ωB97M-V/SMD//B3LYP-D4 gives the oxidation of the Si-Si bond in the silicon cluster model Si(SiH3)F2-SiH3 by H2O2 in aqueous solution (4 more waters included explicitly, 1 mol dm⁻³ etchant, oxidation proceeds stepwise) (remark: this method missed its lab check) a gas-phase electronic contribution to the activation free energy at 25 °C of 8.7 kJ/mol, an implicit solvation term in ΔG‡ (25 °C) of -2.2 kJ/mol, a ZPE contribution to ΔG‡ at 25 °C of -0.4 kJ/mol, a thermal enthalpy term in the activation free energy at 25 °C of -0.7 kJ/mol and a −TΔS‡ at 25 °C of 53.5 kJ/mol.

ωB97M-V/SMD//B3LYP-D4 gives the aqueous cleavage of the W-O bond of WO2(OH)-OWO2OH (a cluster model of WO3) by water (1 further explicit water, in pure water, hydrolysis) (remark: this method missed its lab check; the metal has fewer neighbors than in many solids, so may react far more easily than its film; the metal may hold too few waters; ωB97M-V's barriers on metals are below measured ones; forms with a further bridge, which can be much lower, were left out) a gas-phase electronic contribution to the activation free energy at 25 °C of -31.5 kJ/mol, an implicit solvation term in ΔG‡ (25 °C) of 65.3 kJ/mol, a ZPE contribution to ΔG‡ at 25 °C of -2.6 kJ/mol, a thermal enthalpy term in the activation free energy at 25 °C of -3.7 kJ/mol and a −TΔS‡ at 25 °C of 6.6 kJ/mol.

ωB97M-V/SMD//B3LYP-D4 predicts that the Si(CH2SiH3)(OH)2-OSiH3 cluster (modelling a low-k film or a silane monolayer) undergoing Si-O bond cleavage by HF2⁻ in water (with 3 extra explicit water molecules and 1 M etchant, via an associative route) (remark: this method missed its lab check) has a gas-phase electronic contribution to the activation free energy at 25 °C of -85.0 kJ/mol, an implicit solvation term in ΔG‡ (25 °C) of 70.5 kJ/mol, a ZPE contribution to ΔG‡ at 25 °C of 13.1 kJ/mol and a thermal enthalpy term in the activation free energy at 25 °C of -1.4 kJ/mol.

ωB97M-V/SMD//B3LYP-D4 predicts that silicon nitride Si-N scission by HF2⁻ with NH4⁺ (aqueous, cluster model Si(NH2)2(OH)-N(SiH3)2) (3 additional explicit water molecules, 1 M preassociated etchant, associative pathway) (remark: this method missed its lab check; probably overstates the barrier, as another protonated group would leave first; another path, with a much lower barrier, may be taken instead; ωB97M-V's Si-N barriers are far below those from measured etch rates) has a gas-phase electronic contribution to the activation free energy at 25 °C of 87.3 kJ/mol, an implicit solvation term in ΔG‡ (25 °C) of -3.7 kJ/mol, a ZPE contribution to ΔG‡ at 25 °C of -9.9 kJ/mol, a thermal enthalpy term in the activation free energy at 25 °C of -4.8 kJ/mol and a −TΔS‡ at 25 °C of 12.2 kJ/mol.

ωB97M-V/SMD//B3LYP-D4 predicts that HF-induced Si-Br cleavage in Si(SiH3)3-Br (halogen-etched Si cluster model, aqueous) (microsolvated with 1 extra H2O, 1 mol·L⁻¹ etchant, associative (via adduct)) (remark: this method missed its lab check) has a gas-phase electronic contribution to the activation free energy at 25 °C of 32.9 kJ/mol, an implicit solvation term in ΔG‡ (25 °C) of -41.6 kJ/mol, a ZPE contribution to ΔG‡ at 25 °C of 1.1 kJ/mol, a thermal enthalpy term in the activation free energy at 25 °C of 0.4 kJ/mol and a −TΔS‡ at 25 °C of 42.1 kJ/mol.

ωB97M-V/SMD//B3LYP-D4 predicts that the aqueous cleavage of the Y-O bond of Y(OH)F(H2O)-OY(OH)2(H2O) (a cluster model of Y2O3) by H2O2 (keeping its O-O bond) (3 further explicit waters, etchant at 1 mol/L, a path on which the metal first binds the new group) (remark: this method missed its lab check; the metal has fewer neighbors than in many solids, so may react far more easily than its film; the metal may hold too few waters; ωB97M-V's barriers on metals are below measured ones; forms with a further bridge, which can be much lower, were left out) has a gas-phase electronic contribution to the activation free energy at 25 °C of 64.3 kJ/mol, an implicit solvation term in ΔG‡ (25 °C) of -26.6 kJ/mol, a ZPE contribution to ΔG‡ at 25 °C of 0.2 kJ/mol, a thermal enthalpy term in the activation free energy at 25 °C of -5.7 kJ/mol and a −TΔS‡ at 25 °C of 11.8 kJ/mol.

ωB97M-V/SMD//B3LYP-D4 predicts that the aqueous cleavage of the Ge-Ge bond of GeH2(OH)-GeH3 (a cluster model of germanium) by OH⁻ with N(CH3)4⁺ (3 further explicit waters, etchant at 1 mol/L, its parts already together, associative path) (remark: this method missed its lab check; ωB97M-V's barriers for Ge and SiGe are far above those from measured etch rates) has a gas-phase electronic contribution to the activation free energy at 25 °C of -84.3 kJ/mol, an implicit solvation term in ΔG‡ (25 °C) of 110.5 kJ/mol, a ZPE contribution to ΔG‡ at 25 °C of -6.5 kJ/mol, a thermal enthalpy term in the activation free energy at 25 °C of 1.4 kJ/mol and a −TΔS‡ at 25 °C of 48.6 kJ/mol.

ωB97M-V/SMD//B3LYP-D4 predicts that the aqueous cleavage of the Si-O bond of Si(GeH3)3-OH (a cluster model of SiGe) by H3PO4 (3 further explicit waters, etchant at 1 mol/L, direct path with no adduct) (remark: this method missed its lab check) has a gas-phase electronic contribution to the activation free energy at 25 °C of -52.3 kJ/mol, an implicit solvation term in ΔG‡ (25 °C) of 58.1 kJ/mol, a ZPE contribution to ΔG‡ at 25 °C of 1.1 kJ/mol, a thermal enthalpy term in the activation free energy at 25 °C of -1.9 kJ/mol and a −TΔS‡ at 25 °C of 62.8 kJ/mol.